Calculated properties

| formula | space group | system | method | formation energy [eV per atom] |
|---|---|---|---|---|
| GdNb3WC5 | R3m | - | r2SCAN meta-GGA | -0.4 |
| I7 Ta3 | #205 | no spin | rev-vdW-DF2 | -0.4 |